First-principles data

ordered Mg$_{0.5}$Zn$_{0.5}$O in R3m
functional: PBE
volume per atom: 12.5 Å³ per atom

Sn$_3$GeSi$_2$ in Imm2
functional: RPBE
volume per atom: 29.3 Å³ per atom

ZrHfTi2O8 in P-1, -1% biaxial strain in the (001) plane
functional: CHGNet 0.3.0 (machine-learned potential)
volume per atom: 11.7 Å³ per atom

ordered Hf$_{0.25}$Ti$_{0.75}$O$_2$ in Cmmm, (001) biaxial strain, ε = -0.5%
functional: SevenNet-l3i5 (machine-learned potential)
volume per atom: 11.1 Å³ per atom